Calculated properties

When monoclinic CoNiAl5 (Cm) is calculated with r2SCAN meta-GGA, the net magnetization is 0.10 μB/atom.
When cubic Rb6TeSF2 (Fm-3m) is calculated with DFT-LDA, the VRH shear modulus G is 15.10 GPa, the Hill-averaged Young's modulus is 38.24 GPa, the Poisson's ratio (Hill) is 0.266, the polycrystalline longitudinal sound velocity is 3.412 km s⁻¹, the speed of sound (shear waves, polycrystal) is 1.926 km s⁻¹ and the Θ_D (elastic) is 207.6 K.
We ran r2SCAN meta-GGA on rhombohedral BaSr3Pd2Au (R3m) and found that its calculated band-gap energy is 0.00 eV.
When the (100) facet of tetragonal Co2PdSi2 (P4/mbm) (film 13.2 angstroms in thickness) is calculated with vdW-DF-C09 (remark: doubtful: it includes the strain energy of another functional's geometry), the surface energy γ is 2.79 J/m².
We ran rVV10 on a two-dimensional structure of monoclinic HfTaSe2Te2 (Cm) (2 monolayers) (remark: doubtful) and found that its WF is 4.57 eV.
We ran AM05 on rhombohedral Ti4C3O (R-3m) and found that its electronic DOS in a window of about ±0.4 eV centered on the Fermi energy is 0.400 states/eV per atom.
When cubic NaSr4Ta3O12 (Im-3m) is calculated with DFT (PBEsol), the ΔE_f is -2.93 eV atom⁻¹.
When a neutral carbon interstitial (C_i) in cubic Mn3Ir (Pm-3m) (supercell size: 32 atoms) is calculated with r2SCAN meta-GGA, the displacement d_max of the most displaced host atom is 0.066 Å.
When the (110) facet of tetragonal TiAgAl2 (P4mm) (film 6.3 angstroms in thickness) is calculated with DFT-LDA, the WF is 4.34 eV.
When monoclinic Hf3Zr2S9Te (Cm) is calculated with rev-vdW-DF2 (remark: doubtful: it includes the strain energy of another functional's geometry), the ΔE_f is -1.68 eV atom⁻¹.
When Co2AlSi2 (P-3m1) is calculated with v2-sregTM, the electronic DOS in a window of about ±0.2 eV centered on the Fermi energy is 0.296 states/eV per atom.
We ran rSCAN on cubic PdAl2 (Fm-3m) and found that its electronic DOS in a window of about ±0.4 eV centered on the Fermi energy is 0.368 states/eV per atom.
When the (110) facet of cubic MnFe2Ge (Fm-3m) (film 7.9 angstroms in thickness) is calculated with HSE06 hybrid DFT, the electronic DOS in a window of about ±0.2 eV centered on the Fermi energy is 0.303 states/eV per atom, the electron spin polarization in an energy window around E_F is 3.21 % and the maximum local spin moment is 3.973 Bohr magnetons.
We ran AM05 on tetragonal Zr8Bi (I4/mmm) and found that its electronic DOS in a window of about ±0.4 eV centered on the Fermi energy is 1.198 states/eV per atom.
We ran r2SCAN+D3(BJ) on a lithium-on-niobium substitution (Li_Nb) in 2H-niobium disulphide (P63/mmc) (1 out of 8) and found that its substitutional energy is 3.22 eV.
We ran DFT (PBEsol) on monoclinic Zn2Ge2SbP3 (C2) and found that its ΔE_f is -0.12 eV atom⁻¹.